DFT results

[HSE06] interstitial H in amorphous In-Ga-Zn oxide (In:Ga:Zn = 3:1:2), 168-atom sample no. 7, Fermi level at the conduction band minimum, against ½H2 (remark: a learned potential made the glass; the activation energy is too high, to judge by measurements): formation plus migration energy for long-range diffusion, from the lowest-energy site, charge state +1 = 0.14 eV
[r2SCAN] an O vacancy in amorphous In-Ga-Zn oxide (In:Ga:Zn = 5:1:3), 168-atom sample no. 6, Fermi level at the conduction band minimum, against ½O2 (remark: a learned potential made the glass; not checked against measurements): formation plus migration energy for long-range diffusion, from the lowest-energy site, charge state +2 = 2.51 eV
[HSE06] interstitial H in amorphous In-Zn oxide (In:Zn = 1:5), 150-atom sample no. 2, Fermi level at the conduction band minimum, against ½H2 (remark: a learned potential made the glass; the activation energy is too high, to judge by measurements): formation plus migration energy for long-range diffusion, from the lowest-energy site, charge state +1 = 0.01 eV
[DD-PBE0] hydrogen interstitial defect in a-In-Zn-O, In/Zn = 1/1, Δμ = 0 relative to ½H2, E_F = CBM, sample 6 with 162 atoms (remark: a learned potential made the glass; the activation energy is too high, to judge by measurements; the highest saddle's energy is only estimated): formation plus migration energy for long-range diffusion, from the lowest-energy site, charge state +1 = 0.24 eV
[HSE06] hydrogen interstitial defect in amorphous In-Ga-Zn oxide of metal composition In:Ga:Zn = 2:1:1, Δμ = 0 relative to ½H2, E_F = CBM, sample 8 with 171 atoms (remark: a learned potential made the glass; the activation energy is too high, to judge by measurements): formation plus migration energy for long-range diffusion, from the lowest-energy site, charge state +1 = 0.12 eV
[r2SCAN] an O vacancy in amorphous In-Ga oxide (In:Ga = 1:1), 180-atom sample no. 7, Fermi level at the conduction band minimum, against ½O2 (remark: a learned potential made the glass; not checked against measurements; corrected for the glass's own relaxation): formation plus migration energy for long-range diffusion, from the lowest-energy site, charge state +2 = 3.13 eV
[DD-PBE0] hydrogen interstitial defect in a-In-Zn-O, In/Zn = 1/3, Δμ = 0 relative to ½H2, E_F = CBM, sample 4 with 153 atoms (remark: a learned potential made the glass; the activation energy is too high, to judge by measurements; the highest saddle's energy is only estimated): formation plus migration energy for long-range diffusion, from the lowest-energy site, charge state +1 = 0.52 eV
[HSE06] interstitial H in amorphous InGaZnO4 of low density (4.75 g/cm³), 168-atom sample no. 8, Fermi level at the conduction band minimum, against ½H2 (remark: a learned potential made the glass; the activation energy is too high, to judge by measurements): formation plus migration energy for long-range diffusion, from the lowest-energy site, charge state +1 = 0.55 eV
[DD-PBE0] interstitial H in amorphous In-Zn oxide (In:Zn = 2:1), mean over samples, Fermi level at the conduction band minimum, against ½H2 (remark: a learned potential made the glass; the activation energy is too high, to judge by measurements): formation plus migration energy for long-range diffusion, from the lowest-energy site, charge state +1 = 0.09 eV
[HSE06] hydrogen interstitial defect in amorphous In-Ga-Zn oxide of metal composition In:Ga:Zn = 10:1:1, Δμ = 0 relative to ½H2, E_F = CBM, sample 6 with 177 atoms (remark: a learned potential made the glass; the activation energy is too high, to judge by measurements): formation plus migration energy for long-range diffusion, from the lowest-energy site, charge state +1 = -0.18 eV
[HSE06 (relaxed in HSE06)] hydrogen interstitial defect in amorphous In-Ga-Zn oxide of metal composition In:Ga:Zn = 1:1:4, Δμ = 0 relative to ½H2, E_F = CBM, sample 2 with 156 atoms (remark: a learned potential made the glass; the activation energy is too high, to judge by measurements): formation plus migration energy for long-range diffusion, from the lowest-energy site, charge state +1 = 0.17 eV
[HSE06 (relaxed in HSE06)] O vacancy in amorphous In–Ga–Zn–O with a cation ratio In:Ga:Zn of 1:2:1, Δμ = 0 relative to ½O2, E_F = CBM, sample 7 with 171 atoms (remark: a learned potential made the glass; not checked against measurements): formation plus migration energy for long-range diffusion, from the lowest-energy site, charge state +2 = 4.13 eV
[DD-PBE0] interstitial H in amorphous Ga-Zn oxide (Ga:Zn = 5:1), 174-atom sample no. 1, Fermi level at the conduction band minimum, against ½H2 (remark: a learned potential made the glass; the activation energy is too high, to judge by measurements): formation plus migration energy for long-range diffusion, from the lowest-energy site, charge state +1 = 1.40 eV
[DD-PBE0] hydrogen interstitial defect in amorphous In-Ga-Zn oxide of metal composition In:Ga:Zn = 3:1:1, Δμ = 0 relative to ½H2, E_F = CBM, sample 1 with 168 atoms (remark: a learned potential made the glass; the activation energy is too high, to judge by measurements): formation plus migration energy for long-range diffusion, from the lowest-energy site, charge state +1 = 0.35 eV
[HSE06 (relaxed in HSE06)] hydrogen interstitial defect in a-In-Ga-O, In/Ga = 3/1, Δμ = 0 relative to ½H2, E_F = CBM, sample 4 with 180 atoms (remark: a learned potential made the glass; the activation energy is too high, to judge by measurements): formation plus migration energy for long-range diffusion, from the lowest-energy site, charge state +1 = 0.02 eV
[HSE06] an O vacancy in amorphous In-Ga-Zn oxide (In:Ga:Zn = 2:1:2), 161-atom sample no. 5, Fermi level at the conduction band minimum, against ½O2 (remark: a learned potential made the glass; not checked against measurements; corrected for the glass's own relaxation): formation plus migration energy for long-range diffusion, from the lowest-energy site, charge state +2 = 3.20 eV